Simulation summary

crystal & symmetry & system & functional & remark & result \\
\hline
MgLuNO & P4/mmm & - & HISS & - & shear modulus (Hill average) 139.0 GPa; Young's modulus (Hill average) 330.9 GPa; elastic constant C11 351.4 GPa; elastic constant C12 61.23 GPa; elastic constant C13 98.00 GPa; elastic constant C33 393.0 GPa \\
Fe2Co3Pd3 & P3m1 & (11-20) surface, 6.6 Å film & DFT-PBEsol & - & work function 4.58 eV \\
Pd5Ni & P4/mmm & (110) surface, 3.8 Å film & DFT (LDA) & doubtful: it includes the strain energy of another functional's geometry & surface energy 2.33 J/m² \\
Sr2CaPd3Sb4 & C222 & Pd-site Li (8-fold site), 1 out of 9 & DFT-HSE06 & - & substitution energy -0.07 eV \\
AlB5N6 & P3m1 & B-site Si (site 3 of 5), 5% Si substitution & MS-B86bl & - & net spin moment of the cell 1 μB; largest spin moment on one atom 0.092 μB \\
BaGeP2 & I-42d & - & DFT-r2SCAN & - & bulk modulus 52 GPa \\
CsCrTe2 & R3m & - & DFT-r2SCAN & - & largest spin moment on one atom 3.412 μB \\
AlB4P3As2 & R3m & As-site Sb (4-fold site), 1 out of 14 & DFT-r2SCAN & - & calculated widest gap near the Fermi level 0.523 eV; calculated gap between filled and empty levels 0.523 eV \\
YNi4Sb2 & P42/mnm & neutral Sb on the Y site, 28-atom cell, chemical potentials of the pure elements & DFT-r2SCAN & - & formation energy 4.47 eV \\
Ti2NbGe2 & P4/mbm & neutral Ge monovacancy, 40-atom cell, chemical potentials of the pure elements & DFT-r2SCAN & - & formation energy 3.22 eV \\
Mn2FePdNi2(110) surface & P4mm & d_slab = 5.8 Å & DFT-r2SCAN & - & work function 4.47 eV \\
Ti6CN & P-31c & neutral N interstitial, 48-atom cell & DFT-r2SCAN & - & density of states within about 0.4 eV of the Fermi level 0.812 states/eV per atom \\
RhCo5Ni2 & Pmmn & neutral Ni vacancy, 32-atom cell & DFT-r2SCAN & - & density of states within about 0.4 eV of the Fermi level 0.734 states/eV per atom; spin polarisation near the Fermi level -64.93 %; net spin moment of the cell 46.12 μB; largest spin moment on one atom 2.062 μB \\
Au5Cu4Ge & P4/mmm & (110) surface, 4.4 Å film & DFT-PBEsol & - & surface energy 1.13 J/m² \\
La3Pt2In3 & P-62m & - & optB88-vdW+U+SOC & - & density of states within about 0.4 eV of the Fermi level 0.646 states/eV per atom \\
Cd4SnS5(001) surface & I4/mmm & d_slab = 13.6 Å & DFT-HSE06 & doubtful: it includes the strain energy of another functional's geometry & surface energy 0.36 J/m² \\